Simulation summary

gas-phase reaction HfCpCl3 + Si(NH2)(OSiH3)3 → Hf(NHSi(OSiH3)3)CpCl2 + HCl, second reactant: a molecular model of an amino group on oxide; surface modeled: silicon oxynitride by ωB97X-D3(BJ) => Hf-Cl distance (reacting bond in the first reactant) 2.35 Å, Hf-Cl Mayer bond order (reacting bond in the first reactant) 1.10, Hirshfeld charge on the Hf in the first reactant 0.56 e, H-N distance (reacting bond in the second reactant) 1.01 Å, H-N Mayer bond order (reacting bond in the second reactant) 0.93
TS of the protolysis HfCl4(g) + CH3CH(CH3)OH(g) → Hf(CH3CH(CH3)O)Cl3(g) + HCl(g), on the singlet potential energy surface by ωB97X-D3(BJ) => Hf-Cl distance (breaking bond) 2.77 Å, Hf-Cl Mayer bond order (breaking bond) 0.39, H-O distance (breaking bond) 1.44 Å, H-O Mayer bond order (breaking bond) 0.18, Hf-O distance (forming bond) 1.99 Å, Hf-O Mayer bond order (forming bond) 0.87
exchange reaction HfCl4(g) + In(CH3)3(g) → Hf(CH3)Cl3(g) + In(CH3)2Cl(g) by ωB97X-D3(BJ) => Hf-Cl distance (reacting bond in the first reactant) 2.31 Å, Hf-Cl Mayer bond order (reacting bond in the first reactant) 1.17, Hirshfeld charge on the Hf in the first reactant 0.66 e, In-C distance (reacting bond in the second reactant) 2.15 Å, In-C Mayer bond order (reacting bond in the second reactant) 1.03, Hirshfeld charge on the In in the second reactant 0.60 e
gas-phase Hf(CH3)Cl3···Al(CH3)3 adduct formed prior to ligand exchange to Hf(CH3)2Cl2 and Al(CH3)2Cl, S = 0 by ωB97X-D3(BJ) => Hf-Cl distance (bond that the reaction breaks) 2.36 Å, Hf-Cl Mayer bond order (bond that the reaction breaks) 1.17, Al-C distance (bond that the reaction breaks) 2.04 Å, Al-C Mayer bond order (bond that the reaction breaks) 0.74, Hf-C distance (bond that the reaction forms) 2.53 Å, Hf-C Mayer bond order (bond that the reaction forms) 0.44